DFT results

Q: What does r2SCAN give for Al₃PAs₂ (P3m1, No. 156) ((0001) biaxial strain, ε = +2.4%)?
A: The calculated minimum vertical band gap is 2.282 eV.

Q: What does HSE06 give for MgRh₅ (R32, No. 155)?
A: The average DOS within approximately ±0.2 eV of the Fermi level is 0.916 states/eV per atom, the G_H is 86.91 GPa, the aggregate Young's modulus Y (VRH) is 231.4 GPa, the C11 is 370.4 GPa, the C12 is 158.2 GPa and the C13 is 150.5 GPa.

Task: estimate the PBEsol result for MgCd4SSe4 (R3m).
Answer: average volume per atom 27 Å^3/atom

Q: What does r²SCAN+SOC give for Bi2Se3 (P21/m) (-4.5% biaxial strain in the (100) plane)?
A: The energy relative to the unstrained structure is 24.27 meV atom⁻¹ and the mean in-plane stress σ_∥ (positive = tensile) is -2.562 GPa.